the reaction Al(CH3CH(CH3)O)Cl* → Al(CH3CH(CH3)O)* + Cl* on Al-terminated γ-TiAl(110) | rev-vdW-DF2 (remark: this method puts whole depositions too far uphill) | ΔE_rxn (species adsorbed separately) 0.83 eV
TiO2 with an amorphous structure, reaction Ti-O + HF → Ti-F + H-O of one molecule with one Ti-O bond, pre-reaction complex at one 1.88 Å bond chosen for its low TS energy, attacked Ti coordinated by 6 O, leaving O by 3 Ti at 94° and 131° to that bond | r²SCAN+rVV10 (remark: a learned potential made the glass) | Ti–O distance for the scissile bond (attacked to departing atom) 1.89 Å | interatomic distance from the attacked Ti center to the F of the reacting molecule 2.97 Å | interatomic distance between the reacting molecule's F and the migrating H 0.96 Å | distance between the leaving-group oxygen and the transferring hydrogen 3.14 Å
amorphous Ga-Zn oxide (Ga:Zn = 1:2), O atom (of those within 4 Å) whose 1s level changes most at an O vacancy holding one H (charge +1) | LAK ΔSCF on r²SCAN geometries (remark: not checked against measurements; a learned potential made the glass; some sites include a lasting rearrangement of the glass) | O 1s XPS BE shift variability between sites (1 SD, n = 5) 0.29 eV
Hf0.5Zr0.5O2 in the polar orthorhombic Pca2_1 structure with Al replacing 6.25% and Ce replacing 3.12% of the cations, charge-balanced by vacancies on 1.56% of the O sites, stress-free, single Zr15Hf14Al2CeO63 special quasirandom structure, collective polarization reversal through the Pbcm intermediate with oxygen crossing the cation planes | HSE06 on r²SCAN+rVV10 geometries (remark: not checked against measurements) | polarization reversal barrier 178.4 meV per formula unit
gas-phase ion-pair formation e⁻ + SnMe2(NMe2) → SnMe2⁺ + NMe2⁻ + e⁻ | ωB97M-V//ωB97X-D3(BJ) (remark: not checked against measurements) | thermodynamic threshold energy at 0 K 8.73 eV
B-Nb2O5 (space group C2/c), Mo on Nb's site, with the pure elements as reservoirs | r²SCAN with HSE06 band edges (remark: not checked against measurements) | energy of defect formation with the Fermi level at the gap centre 2.07 eV | thermodynamically stable charge state at EF = E_VBM + Eg/2 1 e
the second intermediate in the aqueous cleavage of the Si-O bond of Si(OH)2-O in the ring Si(OH)2O(Si(OH)2O)2 (a cluster model of strained SiO2) by HF with H3O⁺, 3 further explicit waters, etchant at 1 mol/L, its parts already together, associative path; at this point: adduct | ωB97M-V/SMD//B3LYP-D4 | Si–O(leaving group) Wiberg bond index 0.30 | intrinsic atomic orbital (IAO) charge on the Si center 1.96 e | IAO charge on the leaving O -0.86 e | WBI(Si–F, new bond) 0.55
glassy InGaZnO4, Zn atom (bonded to 4 O; 3.96 Å from the defect) at an O vacancy (charge 0; the missing O was bonded to 1 In, 1 Ga and 1 Zn; nearest metals Ga at 1.7 Å, Zn at 1.8 Å, In at 2.4 Å, Zn at 3.2 Å and In at 3.4 Å) | r²SCAN (remark: such values missed their lab check; a learned potential made the glass) | zinc-67 quadrupolar coupling C_Q -22.3 MHz | EFG asymmetry parameter η 0.85
a free-standing (011) film of 5 cation layers cut from polar orthorhombic (Pmn21) HfO2, indexed on a 3.4 × 5.1 × 3.8 Å cell, with 1 × (F⁻ added on the positive face and O replaced by F on the negative face) per 43 Å² cell | LDA on r²SCAN+rVV10 geometries (remark: not checked against measurements) | ΔE_bulk of the parent phase relative to the m-phase (P21/c) 101.0 meV per cation
surface reaction cyclo[C(CH2CH3)(O)CHCHCHCH](a) → CH3CH2C(O)CHCHCHCH(a) on the Co(0001) facet | rev-vdW-DF2 (remark: this method missed its lab check) | intrinsic activation energy of the surface step, from the adsorbed reactant 0.40 eV
zinc-blende-type GaN alloyed with Mg and Hf at cation fractions of 4.17% and 4.17%, respectively, stress-free, Ga44Mg2Hf2N48 SQS supercell, one configuration | r²SCAN+rVV10 | CN_eff(N) 4.0 | average bond length of N 1.954 Å
aqueous cleavage of the Si-O bond of Si(OH)-O at a bridgehead of the cage Si(OSiH2O)3SiH (a cluster model of SiO2) by water, +3 explicit H2O, pure H2O, associative | LC-ωPBE-D3(BJ)/SMD//B3LYP-D4 (remark: this method missed its lab check; the change with temperature is unreliable) | common logarithm of the transition-state theory (TST) rate per bond per second in pure water at 80 °C -2.1 | common logarithm of the transition-state theory (TST) rate per bond per second in pure water at 160 °C -1.2
RuO2(110)/BaTiO3(001)/RuO2(110) capacitor (P4mm film, O-terminated electrodes) under short-circuit conditions, 11 cation planes thick, ending in TiO2, rutile RuO2 strained to fit the film, abrupt single-domain model, planes counted from the interface that the polarization points away from | r²SCAN+rVV10 (remark: not checked against measurements) | layer-resolved density of states at EF for cation layer 1 0.077 per eV per cation | layer-resolved density of states at EF for cation layer 2 0.0016 per eV per cation | layer-resolved density of states at EF for cation layer 3 0.0016 per eV per cation | layer-resolved density of states at EF for cation layer 4 3.6e-05 per eV per cation | layer-resolved density of states at EF for cation layer 5 0.00011 per eV per cation | layer-resolved density of states at EF for cation layer 6 1.6e-06 per eV per cation
adsorbed BI3 on Mo(321) | r²SCAN+rVV10//rev-vdW-DF2 (remark: the same calculation in rev-vdW-DF2 missed its lab check; an adsorbate has partly split; some starts fell apart, so it may be short-lived) | ΔE_ads (negative for stable adsorption) -2.68 eV | energy of formation from HI(g), BH3(g) and H2(g) -4.36 eV
ZrSiO4 with an amorphous structure, reaction Zr-O + H2O → Zr-OH + H-O of one molecule with one Zr-O bond, at one representative 2.23 Å Zr–O bond, attacked Zr coordinated by 7 O, leaving O by 4 Zr at 97°, 109° and 140° to that bond | PBE0-D3(BJ) on r²SCAN+rVV10 geometries (remark: a learned potential made the glass) | computed HOMO–LUMO gap at Γ of the initial molecule-free cell 6.26 eV | computed Eg(Γ) of the cell in the reactant complex 6.28 eV
pristine (100) surface of TiN, MoF6 adsorbed on a full inhibitor layer of acetic acid (bound by AcOH → C2H3O2* + ½ H2; 5.6 per nm²), at a gas pressure of 10 Pa, in a 1.78 nm² simulation cell | transition-state theory on optB88-vdW//r²SCAN+rVV10 (remark: not checked against measurements; each molecule is taken to wait as the bound ion; its electronic state is in doubt; the adsorbed precursor is ionized, so this holds only at about one per cell; with estimated vibrations) | log10(θ) at adsorption-desorption equilibrium for the intact molecule, 400 °C, reactions ignored -0.3
wz-AlN with a cation-site Y concentration of 8.33%, (0001) film, in-plane biaxial strain +2%, a single quasi-random Al44Y4N48 configuration | r²SCAN+rVV10 (remark: this method missed its lab check) | kt2 (electromechanical coupling) 14.0 %
ZrO2 in the polar orthorhombic Pca2_1 structure with Al replacing 3.12% and Y replacing 3.12% of the cations, charge-balanced by vacancies on 1.56% of the O sites, stress-free, Zr30AlYO63 SQS supercell, one configuration | r²SCAN+rVV10 | mass density ρ 5.876 g/cm3 | effective frequency of the polar lattice vibrations 298 cm-1
CH3NCH2(ads) → CH3NCH(ads) + H(ads) on the Cu(111) surface | optB88-vdW//rev-vdW-DF2 (remark: the same calculation in rev-vdW-DF2 missed its lab check) | intrinsic activation energy of the surface step, from the adsorbed reactant 1.18 eV | transition-state energy relative to the gas-phase reactant 0.35 eV
SiN:H (amorphous, H content 20 at.%, model Si44N62H26), one NH3 molecule, at the bottleneck of one simulation cell, in a ring of 7 Si and 7 N, centered 1.45 Å from the nearest atom of the unperturbed glass, shortest contact H–H 1.67 Å | rev-vdW-DF2 on r²SCAN+rVV10 geometries (remark: not checked against measurements; the glass is a bond-switching model; bonds of the glass change; for the intact gas, which may also react with the glass; a lower path may be missing; counted from a lower form of the glass) | migration barrier from the lowest-energy site to the highest saddle point on the most favorable path through the glass 3.22 eV
reaction of SiH2Cl2 with HCOOH to form SiH2ClOCHO and HCl in the gas phase | PBE0-D3(BJ)//ωB97X-D3(BJ) | heat of reaction ΔH at 298 K 11.6 kJ/mol
wurtzite AlN (space group P63mc), As on N's site, charge +2, spin 1, about Cs symmetry, nucleus: N with 4 Al at 1.84 to 1.90 Å, 3.28 Å from the atom with the most spin, mean of 2 alike | r²SCAN on HSE06 geometries (remark: in a test radical the isotropic part was over 25% off the all-electron value) | isotropic part of the nitrogen-14 hyperfine tensor 2.95 MHz | nitrogen-14 anisotropic hyperfine parameter (A∥ − a)/2 1.59 MHz
Ru(0001)/double-layer graphene coincidence interface containing N, solute coverage of one atom per 0.82 nm², surface unit cells matched 13:16, relative rotation 13.9°, -1% and -1% strain on graphene | r²SCAN+rVV10 (remark: the same calculation in r2SCAN missed its lab check; an idealized interface, with no sites tried inside the graphene; may not be fully relaxed) | Rice-Wang strengthening potency per solute atom for solute remaining on graphene after fracture (negative for an embrittler) 4.50 eV | change in the work of separation per area (solute on the graphene fracture surface) 0.88 J/m²
Zn-Si co-doped wurtzite GaN with 12.5% Zn and 12.5% Si on the cation sites, 0 GPa, one Ga36Zn6Si6N48 quasirandom supercell, spatially uniform +P to −P switching through P6_3/mmc | HSE06 on r²SCAN+rVV10 geometries | computed band-gap energy (at the transition state) 2.39 eV